Simulation summary

La3URu3 (No. 161) by r²SCAN -> Fermi velocity 2.07 10⁵ m/s
Nb2V3Ga (No. 8) by r²SCAN -> Fermi velocity 1.53 10⁵ m/s
A15 V3Ir by r²SCAN -> Fermi velocity 4.35 10⁵ m/s
LaPtCd (No. 189) by r²SCAN -> Fermi velocity 3.75 10⁵ m/s
LaPtSi3 (I4mm) by r²SCAN -> Fermi velocity 7.51 10⁵ m/s
Zr7Rh3 (No. 186) by r²SCAN -> Fermi velocity 1.56 10⁵ m/s
CaAuBi (No. 216) by r²SCAN -> Fermi velocity 5.72 10⁵ m/s
YNiSi3 (Cmmm) by r²SCAN -> Fermi velocity 6.78 10⁵ m/s